Calculated properties

Crystal, System, Theory, d(Ti–F) [Å], d_min(Ti–OH) [Å], d_max(Ti–OH) [Å]
[TiF(OH)4]- in aqueous media, singlet trigonal-bipyramidal complex, B3LYP-D4/C-PCM with no outer waters, 1.904, 1.876, 1.894